Task: estimate the HSE06 on r2SCAN+rVV10 geometries result for a Pca2_1 HfO2 (101) slab in vacuum (8 cation layers) (polar axis c, at +1.5% biaxial strain, bare) (remark: not checked against measurements; it may have no barrier to the lower form; only metastable; the k-mesh can miss a band edge).
Answer: Eea relative to the bulk conduction-band edge (positively polarised face) 0.44 eV and bulk-referenced electron affinity (negative polarization face) 2.14 eV

Q: What does ωB97M-V/SMD//B3LYP-D4 with no outer waters give for the aqueous conversion of [Fe(C5H8NO4)(OH)(H2O)3]⁺ (octahedral, sextet, ligand bound by 1 amine N and 1 carboxyl O, protonated at carboxyl O) to [Fe(C5H8NO4)(OH)(H2O)4]⁺ (octahedral, sextet, ligand bound by 1 carboxyl O, protonated at amine N) (balanced by liquid water; ligand, in any protonation state: L-glutamate) (remark: not checked against measurements)?
A: The ΔG° at 25 °C is 11.9 kJ mol⁻¹.

Q: What does HSE06-D3(BJ)//r2SCAN+rVV10 with a CCSD(T) cluster correction give for the etch step (*N)2SiF2 + Cl(g) → (*N)SiClF2 + *N• (Cl• breaking the Si-N back bond, from the Si side; once the site has reacted with 1 HF; the site also has a dative bond to *NH2) on (0001)-oriented β-Si3N4 with a mixed surface termination of F (6.0 per nm²) and NH (6.0 per nm²) (1.50 nm² cell) (remark: this method missed its lab check on barriers; any barrier to the etchant's arrival is left out; semilocal DFT tends to lower or remove radicals' barriers; the gas has taken charge in one state, which semilocal DFT tends to put too low; the saddle covers only a later part of the step; the saddle may be that of another motion)?
A: The intrinsic activation energy (relative to the adsorbed reactant) is 0.23 eV and the Ea,overall (largest rise from any state to a later one) is 0.28 eV.

Task: estimate the DD-PBE0 on HSE06 geometries result for a complex of a gallium substitutional on silicon and a copper interstitial in low quartz (silicon dioxide) (charge +1, spin 1/2, about C1 symmetry).
Answer: spin population summed over all Cu atoms 0.84 electrons, spin population summed over all Ga atoms 0.00 electrons, spin population summed over all O atoms 0.16 electrons and spin population summed over all Si atoms 0.00 electrons